Relaxed structures from a DFT study of these cases:
- an O vacancy with 2 N in place of 2 O beside it near the interface of amorphous HfO2 on amorphous In2O3
- an O vacancy near the interface of amorphous HfO2 on amorphous In2O3

They can include metastable forms and reference structures, such as a clean host or a free molecule. Learned potentials proposed many of the starting structures, and made any amorphous part.

A periodic cell (Hf40In52N2O155, charge +4, net moment 2 μB), relaxed in HSE06:
249
Lattice="11 0 0 0 11 0 0 0 26.2338" pbc="T T T"
O 10.817 9.558 0.005
Hf 7.656 8.184 0.24
O 9.469 7.207 0.253
O 5.735 9.479 0.293
Hf 5.632 5.524 0.365
O 10.941 4.611 0.478
In 1.79 5.698 0.538
O 3.905 6.437 0.515
O 0.993 0.911 0.561
In 9.759 0.272 0.672
O 7.693 0.926 0.74
O 2.668 3.708 0.966
O 2.689 9.806 1.07
In 4.087 8.33 1.293
In 5.718 0.36 1.426
In 0.733 2.924 1.39
O 3.793 1.342 1.627
O 6.599 7.088 1.612
O 8.622 9.395 1.67
In 10.748 8.351 1.86
O 9.864 2.001 1.963
O 1.562 7.287 1.996
In 7.919 2.902 2.067
O 5.663 4.576 2.114
In 2.097 0.217 2.462
O 6.17 1.99 2.705
In 4.293 3.075 2.727
O 1.08 4.813 2.923
O 8.349 4.755 2.936
O 0.232 10.164 3.034
O 1.327 1.998 3.274
O 4.226 7.611 3.277
In 7.462 9.242 3.335
O 5.65 10.245 3.279
In 6.634 5.906 3.414
In 10.197 5.333 3.558
In 2.414 6.478 3.703
O 10.094 7.437 3.686
In 10.288 1.561 3.988
O 8.275 2.142 4.243
O 3.607 4.5 4.152
O 7.183 7.587 4.439
O 2.686 10.626 4.492
In 1.717 3.613 4.603
In 6.413 0.978 4.669
O 4.458 2.002 4.709
In 4.25 9.092 4.765
O 10.565 3.52 4.891
O 7.955 10.471 4.931
In 0.823 9.601 4.968
O 2.287 8.088 5.201
O 6.489 4.973 5.394
O 1.477 5.611 5.546
In 8.987 7.566 5.528
O 10.743 0.501 5.688
In 8.299 3.633 5.689
O 9.269 5.542 5.664
In 4.893 3.675 5.857
In 3.305 0.854 6.143
O 5.112 10.613 6.127
O 1.951 2.555 6.403
O 10.395 8.901 6.405
O 6.766 2.366 6.459
O 4.664 7.886 6.589
In 9.044 10.563 6.651
In 10.917 4.894 6.762
In 2.753 6.77 6.861
In 6.064 6.339 7.052
O 7.622 7.874 7.096
O 4.211 5.185 7.182
In 0.424 1.59 7.464
O 4.304 2.274 7.542
O 9.806 3.18 7.514
O 1.967 10.876 7.599
In 5.727 9.381 7.803
O 7.489 10.778 8.101
In 6.086 1.411 8.204
O 1.494 4.887 8.153
O 10.223 0.115 8.37
In 3.036 3.622 8.442
O 1.63 7.633 8.356
O 7.229 5.15 8.513
O 9.902 5.997 8.475
In 0.549 9.377 8.459
In 8.24 7.272 8.993
O 6.049 7.779 9.104
O 4.815 10.873 9.086
O 1.642 2.085 9.274
In 9.132 4.122 9.261
In 0.731 6.154 9.54
O 9.752 8.736 9.484
In 2.842 0.304 9.588
In 8.744 10.876 9.908
O 4.109 4.258 10.045
O 6.503 2.214 10.115
In 6.124 4.336 10.108
O 1.565 9.859 10.366
O 9.508 1.939 10.469
O 10.737 4.527 10.604
In 0.552 2.651 10.92
O 6.846 10.243 10.949
O 8.056 4.447 11.068
O 8.003 7.441 11.123
In 5.674 7.811 11.118
O 3.646 7.234 11.158
In 5.552 0.804 11.396
O 0.746 7.019 11.406
O 3.545 1.055 11.47
In 9.976 8.168 11.522
O 5.855 5.75 11.663
In 2.231 8.535 11.816
O 9.352 10.13 11.808
O 1.965 4.135 11.899
In 3.781 5.254 11.898
In 8.616 2.813 12.155
In 7.795 5.944 12.592
In 0.338 5.268 12.735
O 0.773 1.608 12.765
In 7.496 9.776 12.91
O 4.481 3.532 13.025
In 2.798 2.386 13.056
O 9.669 6.866 13.222
O 6.035 8.335 13.158
O 0.572 9.091 13.261
In 10.552 10.883 13.308
O 6.494 0.545 13.413
O 10.013 3.838 13.365
O 9.178 1.377 13.556
O 3.337 8.824 13.568
O 7.18 3.286 13.698
O 4.134 5.96 14.196
O 6.92 5.781 14.409
O 0.99 6.364 14.443
O 3.285 0.937 14.495
O 1.496 3.755 14.473
O 9.026 9.563 14.478
Hf 5.491 4.209 14.622
Hf 10.948 2.528 14.663
In 2.236 10.129 14.742
Hf 7.531 1.672 14.796
Hf 10.725 7.854 14.801
Hf 4.74 7.965 14.821
O 0.531 0.481 15.225
Hf 2.512 5.425 15.477
O 5.789 2.375 15.659
O 1.19 8.746 15.884
O 4.146 9.744 15.91
Hf 4.549 0.763 15.985
O 9.252 1.961 15.96
O 3.575 3.776 15.961
O 6.591 8.088 15.979
N 6.878 0.064 16.217
O 9.01 4.784 16.24
O 9.251 7.546 16.226
Hf 7.607 6.175 16.276
O 3.388 7.207 16.297
Hf 8.226 9.297 16.353
O 5.87 5.038 16.48
O 0.516 2.627 16.749
O 1.719 5.114 17.307
O 9.93 10.061 17.283
Hf 0.195 0.604 17.397
N 6.386 10.983 17.359
O 3.399 1.196 17.478
Hf 9.418 3.34 17.464
Hf 2.475 3.206 17.632
Hf 2.317 8.323 17.609
O 7.614 2.885 18.087
O 0.526 7.48 18.063
O 1.546 10.264 18.065
Hf 6.158 4.104 18.201
O 7.284 5.848 18.325
O 8.011 9.089 18.426
O 4.314 3.41 18.599
O 10.553 4.326 18.828
O 9.948 1.583 18.87
O 1.447 1.694 18.954
Hf 10.025 8.613 18.969
O 2.823 6.706 19.216
O 3.481 9.215 19.175
Hf 6.259 9.766 19.157
Hf 0.967 5.827 19.266
Hf 2.894 0.238 19.447
O 5.731 7.947 19.453
O 2.092 4.023 19.614
O 4.97 0.164 19.832
O 9.04 7.167 19.921
Hf 0.268 2.948 20.162
O 5.968 4.559 20.225
Hf 7.078 6.501 20.237
O 10.247 10.085 20.254
Hf 8.88 0.749 20.519
O 0.373 7.643 20.543
Hf 3.888 7.685 20.521
Hf 3.99 3.691 20.583
O 7.186 1.922 20.793
O 3.493 1.784 20.912
O 7.21 10.345 20.867
O 0.221 5.008 21.153
O 1.822 10.81 21.182
O 9.668 2.434 21.321
O 8.333 5.208 21.34
O 5.355 6.738 21.497
Hf 5.589 0.92 21.637
Hf 0.76 9.199 21.8
Hf 7.286 3.649 21.947
O 3.134 4.874 21.939
Hf 9.822 6.601 21.858
O 1.084 2.597 22.034
O 7.712 7.682 22.014
O 2.659 8.181 22.002
O 5.252 2.921 22.226
O 9.226 0.212 22.42
O 9.927 8.601 22.643
O 4.184 10.963 22.715
Hf 2.452 1.175 22.838
Hf 7.978 9.618 22.897
Hf 1.248 4.545 23.001
O 0.64 6.586 23.101
O 6.325 4.9 23.25
Hf 10.195 1.865 23.342
Hf 6.324 6.934 23.37
O 6.698 0.4 23.46
O 8.176 2.84 23.51
O 6.069 8.953 23.591
Hf 4.313 4.517 23.67
O 0.772 0.655 23.808
O 2.934 2.924 23.825
O 1.073 9.113 23.845
O 9.243 6.322 23.913
O 4.42 6.572 23.926
O 10.708 3.746 24.015
Hf 2.508 7.405 24.007
O 2.42 5.308 24.494
Hf 4.948 10.375 24.553
Hf 10.396 7.944 24.7
O 8.495 9.071 24.782
O 3.108 0.555 24.857
O 3.418 9.013 24.93
O 9.328 1.204 25.058
Hf 7.405 1.862 25.136
In 9.39 4.838 25.386
O 6.807 6.663 25.36
O 4.963 3.952 25.506
Hf 1.687 10.256 25.538
O 5.474 1.16 25.604
O 1.173 7.349 25.584
In 3.565 2.321 25.902
O 7.812 3.667 26.194

A periodic cell (Hf40In52N2O155, charge +3, net moment 1 μB), relaxed in HSE06:
249
Lattice="11 0 0 0 11 0 0 0 26.2338" pbc="T T T"
O 10.833 9.573 0.006
O 9.492 7.214 0.245
Hf 7.676 8.192 0.224
O 5.766 9.489 0.301
Hf 5.663 5.528 0.363
O 10.961 4.627 0.48
In 1.817 5.705 0.518
O 3.936 6.442 0.516
O 1.012 0.925 0.572
In 9.778 0.287 0.666
O 7.712 0.951 0.746
O 2.694 3.714 0.984
O 2.7 9.808 1.078
In 4.112 8.344 1.269
In 5.743 0.37 1.423
In 0.752 2.941 1.395
O 3.818 1.346 1.631
O 6.636 7.095 1.613
O 8.642 9.407 1.662
In 10.768 8.357 1.847
O 9.881 2.018 1.966
O 1.571 7.279 1.992
In 7.933 2.916 2.061
O 5.686 4.588 2.123
In 2.114 0.229 2.458
O 6.188 2.002 2.707
In 4.311 3.089 2.724
O 1.09 4.812 2.928
O 8.369 4.769 2.927
O 0.255 10.167 3.029
O 1.345 2.008 3.28
O 4.242 7.628 3.26
In 7.484 9.248 3.324
O 5.679 10.261 3.284
In 6.656 5.915 3.421
In 10.212 5.344 3.558
In 2.436 6.489 3.691
O 10.102 7.449 3.678
In 10.302 1.583 3.987
O 8.29 2.166 4.25
O 3.627 4.516 4.154
O 7.197 7.602 4.439
O 2.717 10.644 4.493
In 1.736 3.628 4.604
In 6.438 0.991 4.669
O 4.487 2.019 4.715
In 4.275 9.103 4.751
O 10.588 3.529 4.909
O 7.98 10.477 4.932
In 0.848 9.622 4.961
O 2.301 8.102 5.185
O 6.51 4.984 5.417
O 1.488 5.628 5.539
In 9.005 7.58 5.521
O 10.761 0.516 5.677
In 8.313 3.639 5.721
O 9.282 5.556 5.654
In 4.91 3.693 5.866
O 5.155 10.62 6.129
In 3.346 0.863 6.151
O 1.994 2.576 6.4
O 10.423 8.915 6.402
O 6.803 2.338 6.477
O 4.675 7.895 6.56
In 9.061 10.568 6.649
In 10.925 4.923 6.763
In 2.769 6.781 6.845
In 6.07 6.353 7.102
O 7.654 7.91 7.09
O 4.214 5.199 7.189
In 0.451 1.632 7.437
O 4.337 2.304 7.545
O 9.81 3.206 7.519
O 1.998 10.897 7.583
In 5.721 9.377 7.81
O 1.497 4.9 8.147
In 6.105 1.415 8.225
O 7.54 10.78 8.188
O 10.286 0.141 8.32
O 1.647 7.632 8.341
In 3.037 3.631 8.442
In 0.592 9.383 8.432
O 7.229 5.084 8.5
O 9.902 6.04 8.467
In 8.26 7.325 8.99
O 6.027 7.705 9.033
O 4.799 10.893 9.04
O 1.625 2.109 9.273
In 9.121 4.161 9.266
In 0.738 6.163 9.542
O 9.782 8.806 9.49
In 2.83 0.335 9.592
In 8.889 10.936 9.866
O 4.102 4.227 10.06
In 6.114 4.311 10.116
O 6.506 2.146 10.167
O 1.565 9.868 10.339
O 9.513 1.938 10.494
O 10.731 4.535 10.574
In 0.556 2.677 10.954
O 8.024 4.432 11.08
O 8.018 7.439 11.081
In 5.61 7.888 11.089
O 6.404 9.895 11.095
O 3.601 7.245 11.153
In 5.492 0.73 11.409
O 0.707 7.031 11.394
O 3.494 1.069 11.48
In 9.947 8.217 11.538
O 5.824 5.796 11.599
In 2.192 8.547 11.821
O 9.154 10.181 11.79
O 1.944 4.167 11.91
In 3.773 5.265 11.908
In 8.536 2.785 12.173
In 7.719 5.983 12.572
In 0.298 5.296 12.735
O 0.764 1.585 12.766
O 4.461 3.543 13.032
In 7.375 9.699 12.978
In 2.781 2.391 13.115
O 0.452 9.088 13.137
O 9.611 6.856 13.201
O 6.595 0.608 13.268
O 9.998 3.828 13.311
O 6.015 8.174 13.261
In 10.447 10.874 13.309
O 9.189 1.428 13.617
O 3.304 8.868 13.577
O 7.137 3.244 13.737
O 4.082 5.951 14.192
O 6.903 5.714 14.402
O 3.367 0.939 14.55
O 1.466 3.732 14.46
O 0.916 6.362 14.47
O 8.995 9.502 14.466
Hf 10.887 2.537 14.657
Hf 5.461 4.17 14.661
In 2.196 10.221 14.693
Hf 7.493 1.629 14.838
Hf 4.682 7.904 14.838
Hf 10.6 7.867 14.783
O 0.488 0.512 15.188
Hf 2.45 5.396 15.484
O 5.782 2.369 15.732
O 1.081 8.82 15.766
O 3.543 3.757 15.948
N 6.698 10.885 15.906
O 9.216 1.904 16.035
O 6.514 8.02 16.001
Hf 4.618 0.695 16.088
O 3.894 9.669 16.066
O 9.013 4.772 16.203
Hf 7.593 6.179 16.25
O 9.201 7.558 16.234
O 3.328 7.137 16.298
Hf 8.097 9.344 16.428
O 5.838 5.064 16.489
O 0.474 2.655 16.737
N 6.411 10.683 17.185
O 1.732 5.083 17.348
O 9.839 10.092 17.314
Hf 0.095 0.654 17.367
Hf 2.33 8.517 17.389
Hf 9.41 3.381 17.479
O 3.524 1.223 17.609
Hf 2.484 3.171 17.657
O 1.552 10.396 17.891
O 7.605 2.911 18.095
O 0.687 7.523 18.074
Hf 6.157 4.142 18.207
O 7.314 5.858 18.311
O 8.056 8.861 18.483
O 4.302 3.498 18.586
O 10.561 4.343 18.85
O 9.916 1.613 18.897
O 1.403 1.675 18.927
Hf 10.075 8.572 18.948
Hf 6.344 9.763 19.069
O 3.204 9.116 19.196
Hf 1.068 5.83 19.281
Hf 2.857 0.208 19.428
O 5.679 7.995 19.407
O 2.998 6.334 19.54
O 2.066 3.934 19.641
O 9.14 7.096 19.931
O 4.913 10.963 19.877
Hf 0.254 2.952 20.163
O 5.981 4.593 20.228
Hf 7.118 6.562 20.2
O 10.272 10.063 20.221
Hf 8.895 0.749 20.531
O 0.438 7.624 20.547
Hf 3.899 7.68 20.536
Hf 3.982 3.751 20.57
O 7.176 1.919 20.769
O 7.271 10.365 20.813
O 3.547 1.787 20.853
O 0.242 5.002 21.182
O 1.808 10.843 21.203
O 9.654 2.455 21.345
O 8.307 5.24 21.355
O 5.421 6.778 21.495
Hf 5.566 0.913 21.581
Hf 9.864 6.582 21.848
Hf 0.794 9.189 21.79
Hf 7.28 3.653 21.926
O 3.128 4.841 22.002
O 7.743 7.727 21.984
O 2.686 8.193 22.046
O 1.082 2.591 22.053
O 5.25 2.933 22.21
O 9.269 0.207 22.424
O 9.967 8.594 22.633
O 4.189 10.982 22.721
Hf 2.456 1.184 22.844
Hf 7.999 9.625 22.883
Hf 1.265 4.544 23.025
O 0.656 6.583 23.137
Hf 10.211 1.878 23.343
O 6.342 4.888 23.269
Hf 6.374 6.925 23.346
O 6.703 0.397 23.427
O 8.177 2.842 23.501
O 6.104 8.943 23.612
Hf 4.338 4.509 23.68
O 0.793 0.676 23.846
O 1.098 9.127 23.846
O 2.943 2.92 23.858
O 9.239 6.335 23.908
O 4.458 6.567 23.918
O 10.713 3.75 24.037
Hf 2.546 7.411 24.015
O 2.442 5.315 24.529
Hf 4.976 10.387 24.533
Hf 10.424 7.95 24.684
O 8.529 9.08 24.77
O 3.131 0.549 24.869
O 3.453 9.013 24.947
O 9.333 1.213 25.058
Hf 7.418 1.879 25.125
In 9.403 4.862 25.39
O 6.83 6.668 25.36
O 4.982 3.946 25.527
Hf 1.706 10.256 25.536
O 5.5 1.159 25.597
O 1.202 7.381 25.593
In 3.575 2.32 25.908
O 7.825 3.684 26.193

A periodic cell (Hf40In52N2O155, charge +3, net moment 1 μB), relaxed in HSE06:
249
Lattice="11 0 0 0 11 0 0 0 26.2338" pbc="T T T"
O 10.86 9.573 -0.002
O 9.502 7.227 0.233
Hf 7.689 8.229 0.184
O 5.818 9.541 0.243
Hf 5.604 5.578 0.319
O 10.986 4.634 0.427
In 1.816 5.735 0.511
O 3.903 6.529 0.489
O 1.048 0.901 0.582
In 9.815 0.3 0.654
O 7.719 0.976 0.752
O 2.697 3.735 0.997
O 2.769 9.741 1.121
In 5.724 0.414 1.382
In 0.749 2.965 1.431
In 4.291 8.364 1.369
O 3.781 1.341 1.587
O 6.521 7.213 1.588
O 8.65 9.42 1.636
O 9.897 2.032 1.941
In 10.737 8.345 1.853
In 7.92 2.897 2.044
O 1.495 7.208 2.05
O 5.578 4.672 2.089
In 2.114 0.197 2.466
O 6.103 2.07 2.659
In 4.222 3.119 2.686
O 0.958 4.719 2.936
O 0.234 10.145 3.029
O 8.204 4.706 3.161
O 5.632 10.239 3.201
O 1.325 1.964 3.307
O 4.283 7.524 3.345
In 7.484 9.279 3.296
In 6.386 6.039 3.432
In 10.136 5.365 3.598
In 2.377 6.429 3.728
O 10.004 7.453 3.668
In 10.268 1.52 3.981
O 8.234 2.032 4.111
O 3.503 4.52 4.144
O 7.135 7.654 4.419
O 2.676 10.566 4.5
In 6.332 0.972 4.601
In 1.614 3.591 4.644
O 4.362 2.014 4.66
In 4.224 9.041 4.827
O 10.431 3.467 4.925
O 7.888 10.466 4.939
In 0.788 9.569 4.976
O 2.246 8.031 5.201
In 8.125 3.737 5.324
O 6.334 5.064 5.385
O 1.321 5.579 5.54
In 8.904 7.557 5.54
O 10.72 0.464 5.685
O 9.207 5.54 5.678
In 4.79 3.691 5.836
In 3.239 0.85 6.126
O 5.086 10.635 6.133
O 6.699 2.424 6.282
O 1.879 2.53 6.418
O 10.343 8.869 6.394
O 4.587 7.891 6.636
In 9.009 10.547 6.636
In 10.789 4.805 6.83
In 2.63 6.7 6.891
O 7.568 7.84 7.121
O 4.126 5.172 7.198
In 5.963 6.321 7.179
In 0.368 1.566 7.52
O 4.241 2.29 7.498
O 1.917 10.867 7.602
O 9.868 3.101 7.703
In 5.696 9.349 7.839
In 6.057 1.409 8.01
O 1.48 4.913 8.133
O 7.439 10.762 8.085
O 10.169 0.056 8.369
O 1.539 7.603 8.377
In 2.957 3.579 8.502
O 9.832 5.919 8.51
In 0.482 9.341 8.492
O 7.189 5.099 8.588
In 8.206 7.202 9.009
O 4.757 10.892 9.05
O 5.982 7.686 9.088
O 1.546 2.075 9.35
In 9.036 4.012 9.382
O 9.68 8.718 9.535
In 2.748 0.289 9.588
In 0.652 6.099 9.569
O 6.455 2.178 9.889
In 8.699 10.791 9.91
O 4.051 4.248 10.071
In 6.062 4.277 10.151
O 1.516 9.821 10.363
O 9.399 1.79 10.626
O 10.674 4.492 10.631
O 6.698 9.928 10.902
In 0.388 2.591 11.036
In 5.514 0.685 11.082
O 8.015 7.27 11.122
O 7.928 4.168 11.222
O 3.665 7.278 11.213
In 5.73 7.861 11.159
O 3.525 1.022 11.419
O 0.685 6.987 11.423
In 9.892 8.148 11.597
O 5.832 5.764 11.663
In 2.17 8.502 11.834
O 1.947 4.097 11.902
In 3.751 5.285 11.916
O 9.228 10.136 11.858
In 8.273 2.445 12.346
In 7.782 5.777 12.605
O 6.729 0.946 12.791
O 0.786 1.506 12.826
In 0.285 5.206 12.772
In 2.862 2.349 12.986
O 4.506 3.571 13.048
In 7.388 9.974 12.982
O 10.017 3.628 13.237
O 0.467 9.077 13.191
O 9.62 6.749 13.258
O 5.995 8.471 13.255
In 10.425 10.86 13.408
O 3.282 8.829 13.607
O 9.086 1.325 13.942
O 7.236 3.352 14.093
O 4.084 5.992 14.198
O 1.489 3.797 14.45
O 6.832 5.845 14.413
O 0.945 6.374 14.447
O 3.412 0.939 14.492
O 9.02 9.445 14.469
Hf 0.004 2.521 14.647
Hf 5.41 4.216 14.712
In 2.207 10.22 14.675
Hf 4.717 7.93 14.82
Hf 10.63 7.858 14.786
O 0.595 0.527 15.26
Hf 7.652 1.959 15.418
Hf 2.455 5.469 15.497
O 1.099 8.816 15.793
N 6.788 10.976 15.815
O 5.676 2.428 15.864
O 3.561 3.843 15.952
O 6.568 8.052 16.036
Hf 4.616 0.708 16.059
O 9.151 4.834 16.078
O 3.925 9.685 16.065
O 9.551 1.913 16.2
Hf 7.649 6.218 16.225
O 3.379 7.175 16.312
O 9.255 7.59 16.296
Hf 8.146 9.382 16.391
O 5.862 5.143 16.543
O 0.618 2.777 16.784
N 6.457 10.736 17.1
O 9.855 10.179 17.328
Hf 0.133 0.736 17.396
Hf 9.623 3.557 17.441
O 1.781 5.157 17.381
Hf 2.377 8.562 17.386
O 7.673 2.859 17.476
O 3.495 1.243 17.565
Hf 2.538 3.225 17.662
O 1.557 10.404 17.94
Hf 6.242 4.062 18.121
O 0.755 7.559 18.111
O 7.524 5.699 18.285
O 8.096 8.904 18.463
O 4.389 3.49 18.566
O 9.928 1.756 18.915
O 10.621 4.454 18.904
Hf 10.123 8.624 18.919
O 1.422 1.699 18.967
Hf 6.377 9.773 19.013
O 3.286 9.129 19.196
Hf 1.159 5.889 19.318
Hf 2.887 0.232 19.416
O 5.765 7.985 19.384
O 2.128 3.959 19.639
O 3.102 6.326 19.593
O 4.964 0.007 19.812
O 9.198 7.134 19.905
O 6.089 4.572 20.149
Hf 7.198 6.543 20.144
Hf 0.297 3.002 20.191
O 10.304 10.113 20.2
Hf 8.941 0.776 20.508
Hf 4.056 3.784 20.545
Hf 3.989 7.702 20.55
O 7.211 1.966 20.644
O 0.492 7.651 20.573
O 3.599 1.819 20.827
O 7.295 10.399 20.766
O 0.309 5.035 21.208
O 1.864 10.85 21.199
O 8.368 5.262 21.344
O 9.666 2.503 21.357
Hf 5.609 0.933 21.532
O 5.504 6.742 21.471
Hf 9.91 6.624 21.841
Hf 0.861 9.207 21.809
Hf 7.359 3.652 21.893
O 7.802 7.744 21.945
O 3.175 4.828 22.003
O 1.118 2.606 22.052
O 2.752 8.188 22.057
O 5.321 2.951 22.167
O 9.284 0.238 22.401
O 10.017 8.631 22.633
O 4.233 0.011 22.681
Hf 2.485 1.187 22.839
Hf 8.028 9.642 22.851
Hf 1.305 4.56 23.038
O 0.676 6.601 23.176
Hf 10.239 1.885 23.343
O 6.408 4.875 23.253
Hf 6.468 6.908 23.324
O 6.738 0.4 23.381
O 8.2 2.847 23.498
O 6.142 8.933 23.572
Hf 4.397 4.507 23.654
O 0.813 0.681 23.811
O 2.985 2.922 23.855
O 9.236 6.368 23.885
O 4.539 6.553 23.92
O 1.157 9.136 23.852
O 10.735 3.765 24.017
Hf 2.615 7.419 24.032
O 2.491 5.33 24.528
Hf 5.017 10.396 24.493
Hf 10.466 7.971 24.679
O 8.552 9.099 24.746
O 3.147 0.532 24.855
O 3.516 9.024 24.919
O 9.351 1.212 25.05
Hf 7.443 1.897 25.122
In 9.417 4.878 25.359
O 6.873 6.664 25.362
O 5.517 1.188 25.549
O 4.985 3.961 25.523
O 1.254 7.433 25.606
Hf 1.776 10.208 25.581
In 3.562 2.326 25.89
O 7.862 3.689 26.198

A periodic cell (Hf40In52N2O155, charge +2), relaxed in HSE06:
249
Lattice="11 0 0 0 11 0 0 0 26.2338" pbc="T T T"
O 9.506 7.239 0.222
Hf 7.694 8.241 0.165
O 5.822 9.552 0.242
Hf 5.612 5.589 0.31
O 10.986 4.649 0.422
In 1.82 5.748 0.488
O 3.91 6.54 0.483
In 9.817 0.312 0.643
O 1.045 0.911 0.586
O 7.719 0.99 0.745
O 2.695 3.746 0.997
O 2.766 9.748 1.117
In 5.725 0.428 1.374
In 0.746 2.978 1.43
In 4.291 8.375 1.358
O 3.778 1.35 1.584
O 6.531 7.222 1.582
O 8.652 9.43 1.627
In 10.735 8.35 1.841
O 9.897 2.042 1.939
In 7.918 2.904 2.032
O 1.488 7.205 2.042
O 5.571 4.686 2.085
In 2.108 0.203 2.46
O 6.097 2.085 2.652
In 4.216 3.131 2.681
O 0.949 4.719 2.94
O 0.234 10.145 3.027
O 8.2 4.71 3.158
O 5.636 10.254 3.195
O 1.32 1.968 3.307
O 4.278 7.536 3.337
In 7.486 9.284 3.287
In 6.383 6.048 3.427
In 10.131 5.371 3.601
In 2.37 6.432 3.722
O 9.995 7.459 3.66
In 10.263 1.522 3.98
O 8.228 2.032 4.1
O 3.493 4.529 4.143
O 7.129 7.664 4.415
O 2.671 10.567 4.499
In 6.326 0.976 4.591
In 1.603 3.595 4.649
O 4.352 2.021 4.654
In 4.219 9.044 4.827
O 10.417 3.467 4.925
O 7.886 10.467 4.938
In 0.782 9.572 4.976
O 2.239 8.029 5.196
In 8.117 3.74 5.315
O 6.327 5.07 5.382
O 1.304 5.58 5.54
In 8.896 7.56 5.537
O 10.712 0.463 5.684
O 9.202 5.544 5.674
In 4.781 3.697 5.833
In 3.229 0.854 6.126
O 5.082 10.643 6.131
O 6.69 2.426 6.265
O 1.864 2.525 6.414
O 10.337 8.869 6.389
O 4.583 7.895 6.63
In 9.003 10.544 6.641
In 10.774 4.804 6.841
In 2.619 6.696 6.889
O 7.569 7.835 7.123
O 4.119 5.175 7.197
In 5.957 6.319 7.195
In 0.36 1.565 7.531
O 4.228 2.3 7.489
O 1.907 10.869 7.605
O 9.857 3.094 7.704
In 5.692 9.343 7.844
In 6.045 1.403 7.985
O 1.479 4.91 8.131
O 7.431 10.758 8.087
O 10.157 0.054 8.374
O 1.526 7.598 8.37
In 2.951 3.576 8.522
O 9.83 5.902 8.514
In 0.474 9.338 8.504
O 7.191 5.088 8.593
In 8.211 7.188 9.01
O 4.739 10.891 9.031
O 5.968 7.667 9.075
O 1.534 2.077 9.36
In 9.032 3.969 9.413
O 9.678 8.717 9.539
In 2.734 0.291 9.599
In 0.648 6.09 9.576
O 6.446 2.176 9.851
In 8.687 10.797 9.928
O 4.047 4.251 10.081
In 6.059 4.265 10.155
O 1.514 9.812 10.365
O 9.392 1.804 10.634
O 10.675 4.484 10.632
O 6.664 9.887 10.898
In 5.511 0.672 11.047
In 0.388 2.589 11.075
O 8.024 7.262 11.109
O 7.912 4.145 11.248
O 3.652 7.272 11.222
In 5.715 7.862 11.154
O 3.526 1.028 11.417
O 0.679 6.981 11.422
O 5.83 5.769 11.645
In 9.887 8.155 11.612
O 1.951 4.091 11.915
In 3.76 5.28 11.947
In 2.159 8.497 11.854
O 9.195 10.14 11.867
In 8.267 2.436 12.41
In 7.776 5.788 12.59
O 6.747 0.935 12.698
O 0.801 1.481 12.842
In 0.285 5.204 12.785
In 2.877 2.336 13.023
In 7.348 9.976 13.022
O 4.519 3.566 13.065
O 10.032 3.606 13.223
O 0.439 9.058 13.17
O 9.62 6.734 13.258
O 5.994 8.426 13.251
In 10.409 10.842 13.425
O 3.279 8.851 13.612
O 9.104 1.317 13.99
O 7.202 3.222 14.173
O 4.091 5.986 14.202
O 6.869 5.75 14.406
O 3.489 0.936 14.523
O 1.488 3.778 14.451
O 0.946 6.365 14.458
O 9.017 9.416 14.457
Hf 10.995 2.503 14.663
In 2.235 10.252 14.697
Hf 5.433 4.153 14.754
Hf 4.711 7.923 14.831
Hf 10.619 7.853 14.798
O 0.612 0.525 15.27
Hf 2.463 5.451 15.497
Hf 7.651 1.882 15.567
N 6.773 10.955 15.671
O 1.096 8.826 15.775
O 3.562 3.819 15.949
O 5.693 2.444 16.044
O 6.556 8.003 15.999
Hf 4.697 0.642 16.114
O 9.197 4.833 16.063
O 3.901 9.657 16.099
Hf 7.667 6.202 16.212
O 9.581 1.889 16.251
O 3.368 7.158 16.313
O 9.249 7.584 16.296
Hf 8.081 9.397 16.366
O 5.857 5.157 16.545
O 0.639 2.77 16.79
N 6.563 10.803 17.14
O 9.837 10.169 17.315
Hf 0.118 0.727 17.409
Hf 9.659 3.577 17.443
O 1.798 5.138 17.388
Hf 2.368 8.559 17.373
O 3.523 1.206 17.605
O 7.738 2.892 17.553
Hf 2.554 3.197 17.664
O 1.538 10.392 17.944
Hf 6.24 4.047 18.103
O 0.747 7.542 18.096
O 7.536 5.694 18.266
O 8.071 8.843 18.434
O 4.387 3.484 18.572
O 9.951 1.759 18.934
O 10.634 4.464 18.921
Hf 10.103 8.629 18.87
Hf 6.385 9.825 18.944
O 1.43 1.694 18.972
O 3.248 9.118 19.197
Hf 1.175 5.89 19.315
Hf 2.887 0.224 19.408
O 5.754 8.009 19.358
O 2.13 3.952 19.646
O 3.122 6.309 19.604
O 4.946 10.966 19.844
O 9.212 7.134 19.896
O 6.086 4.585 20.13
Hf 7.2 6.589 20.091
Hf 0.305 3 20.193
O 10.292 10.103 20.174
Hf 8.935 0.788 20.496
Hf 4.061 3.8 20.54
Hf 4.006 7.713 20.528
O 7.206 1.987 20.645
O 0.508 7.638 20.567
O 3.612 1.825 20.828
O 7.308 10.433 20.756
O 0.311 5.038 21.22
O 1.855 10.864 21.212
O 8.35 5.295 21.337
O 9.662 2.522 21.357
Hf 5.611 0.939 21.516
O 5.521 6.752 21.457
Hf 9.912 6.63 21.82
Hf 0.864 9.204 21.784
Hf 7.357 3.675 21.877
O 7.807 7.777 21.925
O 3.171 4.835 22.01
O 2.766 8.197 22.048
O 1.115 2.608 22.062
O 5.322 2.973 22.167
O 9.303 0.247 22.39
O 10.025 8.637 22.62
O 4.241 0.029 22.689
Hf 2.487 1.192 22.839
Hf 8.035 9.658 22.829
Hf 1.307 4.571 23.038
O 0.678 6.612 23.182
Hf 10.243 1.897 23.333
O 6.415 4.885 23.261
Hf 6.483 6.918 23.296
O 6.749 0.414 23.386
O 8.201 2.865 23.49
Hf 4.405 4.517 23.647
O 6.152 8.943 23.572
O 0.819 0.701 23.834
O 1.163 9.151 23.834
O 2.988 2.931 23.858
O 9.232 6.38 23.875
O 4.546 6.564 23.905
O 10.737 3.775 24.02
Hf 2.626 7.433 24.014
O 2.494 5.345 24.531
Hf 5.024 10.406 24.487
Hf 10.472 7.98 24.66
O 8.561 9.111 24.733
O 3.152 0.537 24.86
O 3.521 9.034 24.914
O 9.35 1.223 25.043
Hf 7.444 1.903 25.102
In 9.415 4.888 25.347
O 6.874 6.68 25.352
O 5.518 1.201 25.547
O 4.982 3.974 25.523
O 1.264 7.461 25.598
Hf 1.774 10.213 25.567
In 3.562 2.337 25.885
O 7.86 3.702 26.192
O 10.861 9.585 26.225
